CsF$_7$GaLu (space group No. 38) by TPSS (remark: doubtful: it includes the strain energy of another functional's geometry) -> formation energy -3.2 eV/atom
IrTa$_8$ (space group No. 139) by rev-vdW-DF2 (remark: doubtful: it includes the strain energy of another functional's geometry) -> formation energy -0.2 eV/atom
C$_3$TaZr$_2$ (space group No. 164) by RPA@r2SCAN (remark: doubtful: it includes the strain energy of another functional's geometry) -> formation energy -1.0 eV/atom
In2Ga3Sb5 (space group I-4m2) by optB88-vdW (remark: doubtful: it includes the strain energy of another functional's geometry) -> formation energy -0.1 eV/atom
BaSrZn2 (space group P4/mmm) by PET-MAD-S 1.6 (machine-learned potential) -> formation energy -0.2 eV/atom
BBi$_3$In$_2$ (space group No. 8) by HSE -> formation energy 0.4 eV/atom
Ge3Sn (space group P3m1) by TM (remark: doubtful: the cell isn't fully relaxed) -> formation energy 0.1 eV/atom
InNiRuSc (space group No. 216) by LDA -> formation energy -0.4 eV/atom
AsGaO$_4$ (space group No. 65) by GGA-PBEsol -> formation energy -1.5 eV/atom; vs observed: AsGaO4 (P3121): formation enthalpy = -240.6 kcal/mol (298 K)
CuW$_2$ (space group No. 164) by LDA -> formation energy 0.3 eV/atom
Tl2SnPbTe3 (space group Cm) by r²SCAN -> formation energy -0.3 eV/atom
Al$_6$As$_5$N (space group No. 157) by GGA-PBEsol -> formation energy -0.5 eV/atom
ordered TiTaSe$_{0.5}$S$_{0.5}$ (space group No. 74) by LDA (remark: doubtful: it includes the strain energy of another functional's geometry) -> formation energy -0.9 eV/atom
RbO4Cl (space group I-42m) by MACE-MPA-0 (machine-learned potential) -> formation energy -0.8 eV/atom; vs observed: RbO4Cl (II): formation enthalpy = -434.59 kJ/mol
Ni$_6$TiV (space group No. 65) by SevenNet-0 (machine-learned potential) -> formation energy -0.4 eV/atom
In2Ga2SbAs3 (space group P3m1) by PET-OMat-S (machine-learned potential) -> formation energy -0.2 eV/atom